First-principles data

| compound | case | functional | remark | desorption energy of the etching product [eV] |
|---|---|---|---|---|
| β-ZrF4(100) bearing one additional ZrF4 unit | reaction Zr(HCOO)3* + F* → ZrF(HCOO)3(g) at the added Zr atom (originally bonded to 6 F), 1.54 nm² cell | RPBE//r2SCAN+rVV10 | not checked against measurements | 0.48 |
| NiCl2(10-14) + 1 NiCl2 unit | reaction Ni(OCH3)2* → Ni(OCH3)2(g) at the added Ni atom (originally bonded to 4 Cl), 1.44 nm² cell | rev-vdW-DF2//r2SCAN+rVV10 | not checked against measurements; its electronic state is in doubt | 1.66 |
| a-SiO2 with free OH at 1.4 per nm² | reaction Si(OCH3)4* + 4 H* (on O) → Si vacancy holding 4 H + Si(OCH3)4(g) at a top Si atom (originally bonded to 4 O), 1.45 nm² cell | HSE06-D3(BJ)//r2SCAN+rVV10 | not checked against measurements; a state may be metastable; another Si also takes a fifth neighbour, which the equation doesn't show; one patch of a glass that a learned potential made; the site is in a strained three-membered ring; the surface is metastable, as it has a lower form | 1.78 |
| LaCl3(10-10) | reaction La(Me2amd)* + 2 Cl* → La vacancy + LaCl2(Me2amd)(g) (Me2amd = N,N'-dimethylacetamidinate) at a top La atom (originally bonded to 8 Cl), 1.96 nm² cell | HSE06-D3(BJ)//r2SCAN+rVV10 | not checked against measurements | 4.70 |
| SnF4(001) facet | reaction Sn(NMe2)4* → Sn vacancy + Sn(NMe2)4(g) at a top Sn atom (originally bonded to 6 F), 1.65 nm² cell | rev-vdW-DF2//r2SCAN+rVV10 | not checked against measurements; a state may be metastable | 3.99 |
| fluorinated bixbyite In2O3(111), with 3.4 F per nm² | reaction In(dmae)2* + F* → In vacancy + InF(dmae)2(g) (dmae = 2-dimethylaminoethoxide) at a top In atom (originally bonded to 3 O and 3 F), 1.78 nm² cell | HSE06-D3(BJ)//r2SCAN+rVV10 | not checked against measurements; a state may be metastable; crowded by its periodic images | 5.93 |
| α-AlF3(01-12) at the hexacoordinated surface site | reaction Al(CH3)2* + F* → Al vacancy + AlF(CH3)2(g) at a top Al atom (originally bonded to 6 F), 1.92 nm² cell | r2SCAN+rVV10 | not checked against measurements | 4.20 |
| adsorbate-free Cu2O(111) | reaction CuCl(py)2* + H* (on O) → Cu vacancy holding 1 H + CuCl(py)2(g) (py = pyridine) at a top Cu atom (originally bonded to 1 O), 1.24 nm² cell | rev-vdW-DF2//r2SCAN+rVV10 | not checked against measurements; another spin state is close in energy; crowded by its periodic images; its electronic state is in doubt | 3.13 |
| MnCl2(10-14) | reaction MnH* + Cl* → Mn vacancy + MnHCl(g) at a top Mn atom (originally bonded to 5 Cl), 1.58 nm² cell | rev-vdW-DF2//r2SCAN+rVV10 | not checked against measurements | 2.14 |
| fluorinated (0001)-oriented alpha-phase Al2O3, fluorine areal density 15.3×10¹⁴ cm⁻² | reaction Al(SCH3)* + 2 F* → Al vacancy + AlF2(SCH3)(g) at a top Al atom (originally bonded to 3 O and 3 F), 1.37 nm² cell | r2SCAN+rVV10 | not checked against measurements | 3.90 |
| fluorine-terminated m-ZrO2(-111) with a F surface density of 18.0 nm⁻² | reaction Zr(OCH3)* + 3 F* → Zr vacancy + ZrF3(OCH3)(g) at a top Zr atom (originally bonded to 6 F; already out on the surface, 6.4 Å from its lattice site), in a rebuilt form of the surface, 1.33 nm² cell | HSE06-D3(BJ)//r2SCAN+rVV10 | not checked against measurements; includes a rearrangement of the surface; the surface has many rebuilt forms, and lower ones may exist; the surface is metastable, as it has a lower form | 2.49 |
| bare bixbyite Sc2O3(111) | reaction Sc(Me2amd)3* + 3 H* (on O) → Sc vacancy holding 3 H + Sc(Me2amd)3(g) (Me2amd = N,N'-dimethylacetamidinate) at a top Sc atom (originally bonded to 5 O), 1.67 nm² cell | rev-vdW-DF2//r2SCAN+rVV10 | not checked against measurements; a state may be metastable | 2.65 |
| fivefold-coordinated site on GaF3(01-12) | reaction Ga(acnac)* + 2 F* → Ga vacancy + GaF2(acnac)(g) (acnac = 4-iminopent-2-en-2-olate) at a top Ga atom (originally bonded to 5 F), 2.01 nm² cell | HSE06-D3(BJ)//r2SCAN+rVV10 | not checked against measurements | 4.33 |
| chlorinated (-111) facet of m-HfO2 carrying 9.2 Cl per square nanometre | reaction Hf(OH)4* → Hf vacancy + Hf(OH)4(g) at a top Hf atom (originally bonded to 4 O and 3 Cl), 1.31 nm² cell | r2SCAN+rVV10 | not checked against measurements; a state may be metastable; includes the strain of a crowded layer; may include a rearrangement of the surface | 4.37 |
| ScF3(100) at its fivefold site | reaction Sc(C2H5)2* + F* → Sc vacancy + ScF(C2H5)2(g) at a top Sc atom (originally bonded to 5 F), 1.62 nm² cell | rev-vdW-DF2//r2SCAN+rVV10 | not checked against measurements; includes a rearrangement of the surface; the vacancy's form may be peculiar to r2SCAN+rVV10 | 4.77 |
| CrF3(01-12) at its fivefold site | reaction Cr(NMe2)2* + F* → Cr vacancy + CrF(NMe2)2(g) at a top Cr atom (originally bonded to 5 F), 1.27 nm² cell | HSE06-D3(BJ)//r2SCAN+rVV10 | not checked against measurements; a state may be metastable; another spin state is close in energy; includes a rearrangement of the surface | 4.85 |
| β-ZrF4(100) | reaction Zr(CH3COO)* + 3 F* → Zr vacancy + ZrF3(CH3COO)(g) at a top Zr atom (originally bonded to 6 F), 1.54 nm² cell | ωB97M-V//r2SCAN+rVV10 | not checked against measurements | 4.32 |
| β-PbF2 (111) surface | reaction Pb(OCH3)2* → Pb vacancy + Pb(OCH3)2(g) at a top Pb atom (originally bonded to 7 F), 1.35 nm² cell | RPBE//r2SCAN+rVV10 | not checked against measurements; may include a rearrangement of the surface; the vacancy's form may be peculiar to r2SCAN+rVV10 | 1.33 |
| CuCl(110) facet | reaction Cu(THF)* + Cl* → Cu vacancy + CuCl(THF)(g) at a top Cu atom (originally bonded to 3 Cl), 1.60 nm² cell | RPBE//r2SCAN+rVV10 | not checked against measurements; the whole slab distorted, so it may not be the real surface | 0.14 |
| glassy HfOF2 | reaction Hf(NMe2)4* → Hf vacancy + Hf(NMe2)4(g) at a top Hf atom (originally bonded to 6 F), 1.39 nm² cell | HSE06-D3(BJ)//r2SCAN+rVV10 | not checked against measurements; one site of one small amorphous model | 3.11 |
| fluorinated rutile SnO2(110), with 9.3 F per nm² | reaction Sn(HCOO)3* + F* → Sn vacancy + SnF(HCOO)3(g) at a top Sn atom (originally bonded to 5 O and 1 F), 1.29 nm² cell | r2SCAN+rVV10 | not checked against measurements; a state may be metastable; sensitive to the slab's thickness | 4.29 |
| W(110) + adatom | reaction W(CO)6* → W(CO)6(g) at the added W atom (originally bonded to 4 W), 1.77 nm² cell | RPBE//r2SCAN+rVV10 | not checked against measurements; a state may be metastable | 2.24 |
| fluorinated (111) facet of bixbyite Y2O3 carrying 3.1 F per square nanometre | reaction YH2* + F* → Y vacancy + YH2F(g) at a top Y atom (originally bonded to 3 O and 3 F), 1.94 nm² cell | ωB97M-V//r2SCAN+rVV10 | not checked against measurements | 8.91 |
| ZnF2(110) facet | reaction Zn(NMe3)2* + 2 F* → Zn vacancy + ZnF2(NMe3)2(g) at a top Zn atom (originally bonded to 5 F), 1.65 nm² cell | ωB97M-V//r2SCAN+rVV10 | not checked against measurements; a state may be metastable | 3.15 |
| InF3(01-12) | reaction In(NMe3)2* + 3 F* → In vacancy + InF3(NMe3)2(g) at a top In atom (originally bonded to 6 F), 1.17 nm² cell | RPBE//r2SCAN+rVV10 | not checked against measurements; a state may be metastable | 0.65 |
| BaF2(111) facet | reaction BaH2* → Ba vacancy + BaH2(g) at a top Ba atom (originally bonded to 7 F), 1.48 nm² cell | RPBE//r2SCAN+rVV10 | not checked against measurements | 4.32 |
| CuCl2(001) facet | reaction Cu(NH2)* + Cl* → Cu vacancy + CuCl(NH2)(g) at a top Cu atom (originally bonded to 4 Cl), 1.67 nm² cell | HSE06-D3(BJ)//r2SCAN+rVV10 | not checked against measurements; a lower magnetic state may exist; its electronic state is in doubt | 3.66 |
| fluorinated anatase TiO2(101), with 10.3 F per nm² | reaction Ti(NMe2)2* + 2 F* → Ti vacancy + TiF2(NMe2)2(g) at a top Ti atom (originally bonded to 4 O and 2 F), 1.16 nm² cell | rev-vdW-DF2//r2SCAN+rVV10 | not checked against measurements; a state may be metastable | 3.09 |
| FeCl2(10-14) facet | reaction Fe(hfac)* + Cl* → Fe vacancy + FeCl(hfac)(g) at a top Fe atom (originally bonded to 5 Cl), 1.50 nm² cell | r2SCAN+rVV10 | not checked against measurements; includes a rearrangement of the surface; the vacancy's form may be peculiar to r2SCAN+rVV10 | 1.77 |
| SrF2(111) | reaction Sr(NMe2)* + F* → Sr vacancy + SrF(NMe2)(g) at a top Sr atom (originally bonded to 7 F), 1.29 nm² cell | rev-vdW-DF2//r2SCAN+rVV10 | not checked against measurements | 5.65 |
| CoCl2(10-14) facet | reaction Co(dmae)2* → Co vacancy + Co(dmae)2(g) (dmae = 2-dimethylaminoethoxide) at a top Co atom (originally bonded to 5 Cl), 1.49 nm² cell | ωB97M-V//r2SCAN+rVV10 | not checked against measurements | 4.21 |
| fluorine-passivated β-Ga2O3(010) with 11.6 fluorine atoms per nm² | reaction Ga(tfac)3* → Ga vacancy + Ga(tfac)3(g) (tfac = trifluoroacetylacetonate) at a top Ga atom (originally bonded to 3 F and 2 O), 1.37 nm² cell | r2SCAN+rVV10 | not checked against measurements; a state may be metastable; crowded by its periodic images; the surface is metastable, as it has a lower form | 3.41 |